Calculated properties

crystal; symmetry; theory; result
C8H8O6Zn; No. 15; r2SCAN+rVV10 shifted to the HSE06 gap; "zero-frequency electronic refractive index 1.76; optical permittivity ε_opt 3.08; refractive index at 589 nm 1.80; birefringence in the long-wavelength limit 0.130; birefringence at a wavelength of 589 nm 0.133; Abbe number 22"
Lu2CuPo2O6(SO4)2; No. 2; r2SCAN+U; "polonium 6p occupation number per atom 1.8; occupied Po 6p band centre relative to the VBM -4.20 eV; sulfur 3p occupation number per atom 1.2; occupied S 3p band centre relative to the VBM -6.68 eV; oxygen 2p occupation number per atom 4.9; occupied O 2p band centre relative to the VBM -2.98 eV"
Rh2ZnB; No. 160; r2SCAN; "plasma frequency 6.00 eV; Fermi velocity vF (rms) 6.08 ×10⁵ m/s; interconnect figure of merit ρλ 8.71 ×10⁻¹⁶ Ω m²; lowest free-carrier plasma energy 5.96 eV; max. plasma freq. 6.02 eV; ρ0λ along the best axis 7.84 ×10⁻¹⁶ Ω m²"
Rb2SiH2F4; No. 12; r2SCAN; "C44 16.0 GPa; C55 6.9 GPa; C66 16.8 GPa; C15 10.6 GPa; C25 -1.2 GPa; C35 3.7 GPa"
Sc6VBi2; No. 189; r2SCAN; "unscreened Drude plasma energy 1.50 eV; lowest principal unscreened plasma frequency 1.08 eV; lowest bulk plasmon energy 13.78 eV; solar absorptivity of the opaque material 52 %; visible light transmittance of a 10 nm film 31 %; width of the energy range where the principal components of Re ε differ in sign 0.00 eV"
K2HfBr2Cl4; No. 12; r2SCAN+rVV10; "electric field gradient Vzz at Cl 4.73 ×10²¹ V/m²; quadrupole asymmetry parameter for chlorine 0.04; absolute value of eQV_zz/h at the chlorine nucleus 9.34 MHz; Cl NQR frequency ν_NQR (highest line) 4.67 MHz"
YTaCo4B4; No. 123; r2SCAN; B0 203 GPa
CeMn(PO4)2; No. 164; r2SCAN+U; "E_above_hull 94 meV atom⁻¹; ρ_calc 4.14 g/cm3"
NbFeB3; No. 63; r2SCAN; atomic volume 9 Å^3/atom
Ni4Zn3Ga2; C2/m; r2SCAN; "mean Bader charge on nickel atoms -0.29 e; mean Bader charge on zinc atoms 0.21 e; mean Bader charge on gallium atoms 0.27 e"
Tl3Mn2VTe6; No. 12; r2SCAN+rVV10; "ρλ figure of merit along the worst transport axis 46.9 ×10⁻¹⁶ Ω m²; current spin polarization 27 %"
LaW4O12; Im-3m; r2SCAN+U; "wavelength of the dip in R(λ) 500 nm; R at the reflectance dip 1 %"
Na2NbOF5; No. 8; r2SCAN; calculated bandgap energy 5.0 eV
MnTcBr6; No. 162; r2SCAN+U+rVV10 shifted to the HSE06 gap; "calculated energy difference ΔE (absorption onset minus band gap) 0.10 eV; direct absorption edge (α = 10 μm⁻¹) 2.45 eV; 589 nm absorption coefficient due to k-conserving transitions 0.00 per μm; photovoltaic efficiency limit of a 0.5 μm film from direct optical transitions 15.5 %"
Nd2MoTe3O12; No. 62; r2SCAN+rVV10 shifted to the HSE06 gap; "zero-frequency electronic refractive index 2.08; optical permittivity ε_opt 4.34; refractive index at 589 nm 2.14; birefringence in the long-wavelength limit 0.138; birefringence at a wavelength of 589 nm 0.155; Abbe number 27"
Rb2IrO2F4; C2/m; r2SCAN shifted to the HSE06 gap; "calculated energy difference ΔE (absorption onset minus band gap) 0.06 eV; direct absorption edge (α = 10 μm⁻¹) 1.87 eV; 589 nm absorption coefficient due to k-conserving transitions 0.30 per μm; photovoltaic efficiency limit of a 0.5 μm film from direct optical transitions 8.4 %"
La3Fe2B2N3; No. 139; r2SCAN; "first-neighbor distance r(B–N) 1.44 Å; first-neighbor distance r(Fe–B) 2.27 Å; first-neighbor distance r(La–N) 2.58 Å"
IrPdB; No. 11; r2SCAN; "imaginary part of the dielectric constant due to interband transitions at 0.5 eV 40; imaginary part of the dielectric constant due to interband transitions at 0.75 eV 36; imaginary part of the dielectric constant due to interband transitions at 1 eV 28; imaginary part of the dielectric constant due to interband transitions at 1.25 eV 26; imaginary part of the dielectric constant due to interband transitions at 1.5 eV 22; imaginary part of the dielectric constant due to interband transitions at 2 eV 17"
LaY2Ni4Ga2; No. 12; r2SCAN; "electric field gradient Vzz at Ga 8.42 ×10²¹ V/m²; quadrupole asymmetry parameter for gallium 0.29; absolute value of eQV_zz/h at the gallium nucleus 34.8 MHz; Ga NQR frequency ν_NQR (highest line) 17.7 MHz"
EuGa2Te4; No. 66; r2SCAN+rVV10; "orbital-resolved DOS at EF for Eu 5d (eV⁻¹ per Eu atom) 0.007; orbital-resolved DOS at EF for Eu 4f (eV⁻¹ per Eu atom) 1.55; orbital-resolved DOS at EF for Ga 4s (eV⁻¹ per Ga atom) 0.004; orbital-resolved DOS at EF for Ga 4p (eV⁻¹ per Ga atom) 0.002; orbital-resolved DOS at EF for Te 5s (eV⁻¹ per Te atom) 0.00; orbital-resolved DOS at EF for Te 5p (eV⁻¹ per Te atom) 0.008"
CuF2; No. 60; r2SCAN+U; first-neighbor distance r(Cu–F) 1.91 Å
Sr3La2YTe6; No. 12; r2SCAN+rVV10; "plasma frequency 3.16 eV; Fermi velocity vF (rms) 5.27 ×10⁵ m/s; interconnect figure of merit ρλ 27.4 ×10⁻¹⁶ Ω m²; lowest free-carrier plasma energy 2.69 eV; max. plasma freq. 3.41 eV; ρ0λ along the best axis 24.4 ×10⁻¹⁶ Ω m²"
Hf2Ga; No. 140; r2SCAN; "real permittivity ε′ at 633 nm 2.1; Im(ε) at 633 nm 13"
Sr4RhPd; No. 15; r2SCAN; "orbital-resolved DOS at EF for Sr 4d (eV⁻¹ per Sr atom) 0.50; orbital-resolved DOS at EF for Rh 4d (eV⁻¹ per Rh atom) 0.24; orbital-resolved DOS at EF for Pd 4d (eV⁻¹ per Pd atom) 0.089"
MgHgS2; No. 122; r2SCAN; "effective mass of holes in the a–b plane 1.3 m_e; hole effective mass along the c axis 1.1 m_e"
ScAgZnIn; No. 216; r2SCAN; calculated bandgap energy 0.0 eV
LaAgW2O8; No. 12; r2SCAN; formation energy per atom -2.5 eV/atom
NaCuS2; No. 58; r2SCAN; "absolute value of eQV_zz/h at the copper nucleus 25.2 MHz; Cu NQR frequency ν_NQR (highest line) 12.8 MHz; electric field gradient Vzz at S -14.2 ×10²¹ V/m²; quadrupole asymmetry parameter for sulfur 0.22; absolute value of eQV_zz/h at the sulfur nucleus 23.9 MHz; S NQR frequency ν_NQR (highest line) 12.0 MHz"
Sb7O5F11; No. 5; r2SCAN; "mean Bader charge on antimony atoms 2.13 e; mean Bader charge on oxygen atoms -1.29 e; mean Bader charge on fluorine atoms -0.77 e"
Y3Pt2Sn3; Cmcm; r2SCAN; "imaginary part of the dielectric constant due to interband transitions at 3 eV 13; imaginary part of the dielectric constant due to interband transitions at 5 eV 8.7"
Y6RhS4; Cmcm; r2SCAN; "first-neighbor distance r(Y–S) 2.73 Å; first-neighbor distance r(Y–Rh) 2.77 Å"
CH4MoN2O4; No. 13; r2SCAN+rVV10 shifted to the HSE06 gap; "direct absorption edge (α = 1 μm⁻¹) 4.42 eV; calculated energy difference ΔE (absorption onset minus band gap) 0.18 eV; direct absorption edge (α = 10 μm⁻¹) 5.07 eV; 589 nm absorption coefficient due to k-conserving transitions 0.00 per μm; photovoltaic efficiency limit of a 0.5 μm film from direct optical transitions 0.0 %"